Calculated properties

* O$_2$ on the clean W-terminated WC(0001) surface, coverage 1.14 per nm², intact: r2SCAN+rVV10 (remark: at best metastable, as a reacted form is lower in r2SCAN+rVV10) shortest bond length between an O atom of the adsorbate and an W atom of the surface 1.88 Å, largest Δd(O-O) on adsorption 0.055 Å
* NH$_2$/NH-terminated β-Si$_3$N$_4$(0001) with 6.0 NH$_2$ nm⁻² and 6.0 NH nm⁻², C atom (in a molecule with no bond to the surface; bonded to O and 3 C; C-O 1.43 Å, C-C 1.52 to 1.53 Å; one of 3 alike) of intact adsorbed Hf(OtBu)4, coverage 0.67 per nm²: PBEsol ΔSCF on r2SCAN+rVV10 geometries (remark: its lab check passed, but had no case like this) C 1s binding energy (referenced to the vacuum level of the adsorbate-free surface, calibrated to one measured line) 291.13 eV
* GaP (gallium phosphide) [F$\bar{4}$3m, No. 216], recoiling Ga atom, bonded to 4 P, 144-atom cell at 0 K, kicked about 3° off [110], 38° from pointing at a bonded neighbour, on a line that passes 0.2 Å from the Ga atom 3.9 Å ahead, one trajectory after a recoil of 14.3 eV: r2SCAN molecular dynamics ΔE$_{pot}$ at 59.74 fs (relative to the pristine crystal) 9.07 eV, ΔE$_{pot}$ at 88.52 fs (relative to the pristine crystal) 10.22 eV, ΔE$_{pot}$ at 131.21 fs (relative to the pristine crystal) 10.37 eV, ΔE$_{pot}$ at 195.5 fs (relative to the pristine crystal) 10.34 eV, ΔE$_{pot}$ at 289.42 fs (relative to the pristine crystal) 10.05 eV, ΔE$_{pot}$ at 435.51 fs (relative to the pristine crystal) 9.34 eV
* transition state in the aqueous cleavage of the Si-H bond of SiH2(SiH3)-H (a cluster model of silicon) by acid hydrolysis with H3O⁺, 3 further explicit waters, etchant at 1 mol/L, direct path with no adduct; at this point: Si-O forms, Si-H breaks and 2 H transfers: B3LYP-D4/C-PCM Si–H distance to the leaving group 1.701 Å, imaginary frequency (absolute value) 869 cm^-1, silicon–oxygen separation along the forming bond 2.000 Å, ∠(incoming group···central atom–leaving group) 176 deg